DFT results

## Hf5NSi3 [P63/mcm], O_i defect
r2SCAN results
net spin moment change of the simulation cell after inserting one oxygen atom: 0.00 μ_B

## N4Sc2Zr3 [P-3m1], O_i defect
r2SCAN results
net spin moment change of the simulation cell after inserting one oxygen atom: -3.7 μ_B

## Ge2Ti3Zr [I4mm], O_i defect
r2SCAN results
net spin moment change of the simulation cell after inserting one oxygen atom: 3.03 μ_B